First-principles data

Q: What does r²SCAN-D4//rev-vdW-DF2 give for solid Fe(C9H10BN6)2 (C9H10BN6 has SMILES c1cnn([BH-](n2cccn2)n2cccn2)c1) (molecular crystal, SG P21/c, 4 f.u./primitive cell) (remark: the same calculation in rev-vdW-DF2 missed its lab check on differences between like compounds)?
A: The static energy of sublimation ΔE_sub, phonons and molecular vibrations excluded is 135.2 kJ/mol, the heat of sublimation at 298 K (approximated as static energy − 2RT) is 130.2 kJ/mol and the D4 term of the sublimation energy excluding zero-point and thermal effects is 101.6 kJ/mol.

Q: What does DFT-r2SCAN give for a Zn atom (with a share of the trapped electrons; neighbours O at 1.97, 2.06 and 2.10 Å; nearest metal Ga at 2.45 Å; 2.72 Å from the defect) at interstitial H (charge -1; as a hydroxyl; nearest metals Zn at 2.6 Å, Zn at 2.7 Å, In at 3.0 Å, Ga at 3.5 Å and In at 3.8 Å) in underdense amorphous InGaZnO4 of density 4.75 g/cm³ (remark: not checked against measurements; a learned potential made the glass; the structure isn't a minimum in HSE06; metals trap two of the electrons, and in HSE06 such forms are almost never as stable as charge +1; includes a lasting rearrangement of the glass; without the cell's charged background, about 0.2 eV higher per unit of positive charge; with the core hole its sign may differ)?
A: The initial-state chemical shift of the Zn 1s binding energy from its mean in the defect-free film is 0.62 eV and the initial-state ΔBE(Zn 1s) vs. the same atom without the defect is 0.90 eV.

Q: What does ωB97M-V//ωB97X-D3(BJ) give for the gas-phase dissociation MoCl5(OSiMe3) → MoCl4(OSiMe3) + Cl (remark: not checked against measurements; far from the other functionals)?
A: The bond dissociation energy at 0 K is 0.96 eV.

Task: estimate the DFT-PBEsol result for W (bcc) sigma-5 (210)[001] symmetric tilt boundary containing B (areal solute density 1/0.90 nm⁻²) (remark: only its sign in r2SCAN was checked against measurements; may depend strongly on the coverage; the fracture surfaces are metastable).
Answer: free-surface minus interface segregation energy per solute atom (Rice-Wang, negative = embrittling), with the most stable site on either fracture surface 0.42 eV

Q: What does rev-vdW-DF2//r²SCAN+rVV10 give for the reaction OH(surface) + 1/2 Br2(g) → Br(surface) + 1/2 O2(g) + 1/2 H2(g) on hydroxylated MgO(111), with 13.1 bridging OH per nm², after replacing 13.1 OH per nm² by Br (0.92 nm² cell) (remark: not checked against measurements; a rebuilt layer, which a real surface needn't reach)?
A: The average reaction energy from zero to this coverage is 2.31 eV.

Q: What does HSE06 on r²SCAN geometries give for an In atom (bonded to 5 O; 3.17 Å from the defect) at an O vacancy holding two H (charge 0; as two H on metals; the missing O was bonded to 1 In, 1 Ga and 1 Zn; nearest metals Ga at 1.8 Å, Zn at 1.9 Å, In at 2.2 Å, Ga at 3.2 Å and Ga at 3.5 Å) in In-Ga-Zn oxide (amorphous, 3:2:1 metal atomic ratio) (remark: such values missed their lab check, which had only other elements; a learned potential made the glass)?
A: The ¹¹⁵In quadrupolar coupling constant C_Q is -260 MHz.

Q: What does harmonic transition-state theory on r²SCAN+rVV10//rev-vdW-DF2 give for the reaction Ru(C2H5)Cp(CO)2* + H* → Ru(C2H5)(CO)2* + CpH* on Ru(10-11) (remark: the same calculation in rev-vdW-DF2 missed its lab check on barriers; the saddle is only one stage's, and another may be higher; DFT didn't follow the whole path)?
A: The lg(k_f/s⁻¹) at 200 °C, site-normalised, unit coverages is 3.5, the lg(k_f/s⁻¹) at 300 °C, site-normalised, unit coverages is 5.2, the lg(k_f/s⁻¹) at 400 °C, site-normalised, unit coverages is 6.5 and the log10 of the backward rate constant in site⁻¹ s⁻¹ at 300 °C and unit coverages is -3.5.

Task: estimate the r²SCAN with half a core hole result for an O atom (neighbours Ga at 1.82 Å (which has 4 O), Ga at 1.88 Å (4 O), In at 2.15 Å (5 O)) in In-Ga-Zn oxide (amorphous, 1:2:1 metal atomic ratio) (quenched sample no. 7, free of defects, convolved with a 1 eV broadening function, energies calibrated on the observed peak of ZnO) (remark: such values missed their lab check; a learned potential made the glass).
Answer: O K-edge absorption threshold (taken at a cross-section of 0.25 Mb) 532.35 eV, E_centroid (O K-edge XAS, 528–548 eV) 539.10 eV, O K-edge NEXAFS peak position (1st of 4) 533.7 eV, position of the 2nd of 4 oxygen K-edge absorption peaks 537.7 eV, oxygen K-edge NEXAFS peak position (3rd peak out of 4) 540.1 eV and photon energy of the 4th of 4 absorption maxima at the oxygen K edge 544.7 eV

Task: estimate the rev-vdW-DF2//r²SCAN+rVV10 result for GeH4 on the clean rutile TiO2(110) surface (undissociated, 0.87 molecules/nm²) (remark: not checked against measurements; depends on the slab's thickness; at best metastable, as a reacted form is lower in r2SCAN+rVV10).
Answer: adsorption energy (negative if bound) -0.39 eV

Q: What does binary-encounter-Bethe (BEB) theory on G0W0 levels//ωB97X-D3(BJ) give for gaseous PH(NHMe)2 (name: bis(methylamino)phosphine) (remark: not checked against measurements)?
A: The total ionisation cross section σ_ion for 70 eV electrons is 15.6 Å², the total ionisation cross section σ_ion for 100 eV electrons is 15.0 Å², the total ionisation cross section σ_ion for 200 eV electrons is 11.7 Å², the total ionisation cross section σ_ion for 500 eV electrons is 6.81 Å² and the total ionisation cross section σ_ion for 1000 eV electrons is 4.10 Å².

Task: estimate the DFT-HSE06 result for the La_Hf-V_O complex in hafnon (HfSiO4) (charge -2, spin 1/2, about Cs symmetry, nucleus: O with 1 Si at 1.70 Å and 2 Hf at 2.09 to 2.28 Å, 2.28 Å from the atom with the most spin).
Answer: oxygen-17 hyperfine interaction tensor eigenvalue closest to zero 13.0 MHz, intermediate-magnitude principal value of the ¹⁷O hyperfine tensor 14.3 MHz, ¹⁷O A-tensor eigenvalue of largest magnitude 16.0 MHz and core-polarisation term of the isotropic ¹⁷O HFCC -0.43 MHz

Task: estimate the HSE06-D3(BJ)//r²SCAN+rVV10 with a CCSD(T) cluster correction result for the etch step (*Si)(*SiH)2SiI + I(g) → (*SiH)2SiI2 + *Si• (I• breaking the Si-Si back bond) on Si(110) with one H on each top Si atom (1.25 nm² surface cell) (remark: not checked against measurements; without the halogen atom's spin-orbit coupling).
Answer: ΔE_ads before reaction (negative if bound) -0.37 eV and ΔE from the separated reactants to the product -0.26 eV

Q: What does DFT-r2SCAN give for an O atom (bonded to 3 In and 1 Zn; 2.65 Å from the defect) at an O vacancy (charge 0; the missing O was bonded to 2 In and 2 Zn; nearest metals Zn at 1.4 Å, In at 1.8 Å, Zn at 1.9 Å, In at 2.5 Å and In at 3.5 Å) in amorphous In-Ga-Zn oxide (In:Ga:Zn = 2:1:3) (remark: such values missed their lab check; a learned potential made the glass)?
A: The oxygen-17 quadrupolar coupling C_Q is 1.01 MHz and the EFG asymmetry parameter η is 0.84.

Q: What does DFT-HSE06 give for the Nb_Zr-O_i complex in monoclinic ZrO2 (charge -2, spin 1/2, about C1 symmetry, nucleus: Nb with 8 O at 2.04 to 2.39 Å, part of the defect and with the most spin) (remark: transition-metal guests' couplings missed their lab check; much of the isotropic part may be the PAW potential's error; the PAW potential put a test molecule's isotropic part far off; the orbital term is left out, and may be large)?
A: The ⁹³Nb principal hyperfine coupling constant of smallest magnitude is -52.1 MHz, the intermediate-magnitude principal value of the ⁹³Nb hyperfine tensor is -317 MHz, the largest-magnitude principal value of the ⁹³Nb hyperfine tensor is -378 MHz and the core-polarisation (CP) term in the isotropic HFCC of niobium-93 is -48.9 MHz.

Q: What does HISS give for interstitial H near the SiO2/Si(001) interface (0.5 Å into the Si from interface 1, bonded to 1 O at charge +1, bonded to 1 Si at charge -1) (remark: one site in one model; its depth differs with its charge; the same calculation in HSE06 missed its lab check)?
A: The disproportionation energy U_eff for 2 D^q → D^(q+1) + D^(q−1), q = 0 is 0.40 eV.

Q: What does ωB97M(2) with measured sublimation enthalpies give for the reaction 1/3 [CuCl]3(g) + 1/2 CH3CH(CH3)OH(g) → Cu(s) + 1/2 CH3C(CH3)O(g) + HCl(g) (remark: the same calculation in ωB97M-V missed its lab check)?
A: The reaction enthalpy ΔH at T = 298 K is 0.42 eV.